Formula & Case & Method & Remark & Al 2p3/2 binding energy (referenced to the Fermi level, calibrated to one measured line) [eV] & Al 2p3/2 CLS relative to the substrate component [eV] & Initial-state contribution to the Al 2p3/2 core-level shift relative to the substrate peak [eV] & Relaxation contribution to the Al 2p3/2 chemical shift with respect to the substrate peak [eV] \\
\hline
clean (111) surface of aluminum & surface Al atom (bonded to 6 Al, and to Cl of the adsorbate; 0.4 Å above the adsorbate-free surface's top heavy atom) beside reacted SiHCl3 (split into Cl2HSi (on Al) and Cl (on Al)), surface coverage 0.91 nm⁻² & r²SCAN ΔSCF on r²SCAN+rVV10 geometries & its lab check passed, but had no case like this; other products may be lower & 73.03 & 0.38 & 0.31 & 0.07 \\